Computed values

When an M-phase (P21/c) HfO2 (110) film with 8 layers of metal ions and vacuum on both sides (2×1 cell, bare) is calculated with r2SCAN+rVV10 (remark: not checked against measurements), the average Bader charge on the cations of cation plane 1, counting inwards from the surface (mean of the two sides) is 2.58 e, the average Bader charge on the cations of cation plane 2, counting inwards from the surface (mean of the two sides) is 2.63 e, the average Bader charge on the cations of cation plane 3, counting inwards from the surface (mean of the two sides) is 2.65 e and the average Bader charge on the cations of cation plane 4, counting inwards from the surface (mean of the two sides) is 2.65 e.
When a slab model of the tetragonal ZrO2 (112) surface (P42/nmc, free-standing, 4 cation layers) (indexed on a 3.6 × 3.6 × 5.2 Å cell, bare) is calculated with r2SCAN+rVV10 (remark: not checked against measurements; the film left that phase as it relaxed, and what it became depends on the search), the average Bader charge on the cations of cation plane 1, counting inwards from the surface (mean of the two sides) is 2.60 e and the average Bader charge on the cations of cation plane 2, counting inwards from the surface (mean of the two sides) is 2.63 e.
When a slab model of the tetragonal Hf0.5Zr0.5O2 (110) surface (P42/nmc, free-standing, 8 cation layers) (indexed on a 3.6 × 3.6 × 5.2 Å cell, Hf and Zr in alternate planes, with 2 H2O taken up on each face per 26 Å² cell) is calculated with r2SCAN+rVV10 (remark: not checked against measurements; it may have no barrier to the lower form; only metastable), the average Bader charge on the cations of cation plane 1, counting inwards from the surface (mean of the two sides) is 2.70 e, the average Bader charge on the cations of cation plane 2, counting inwards from the surface (mean of the two sides) is 2.67 e, the average Bader charge on the cations of cation plane 3, counting inwards from the surface (mean of the two sides) is 2.68 e and the average Bader charge on the cations of cation plane 4, counting inwards from the surface (mean of the two sides) is 2.68 e.